First-principles data

[HSE12] monoclinic Cr2AgS4 [C2/m, no. 12], (001) surface, slab thickness = 10.5 Å: highest spin magnetic moment among all atomic sites = 2.840 μ_B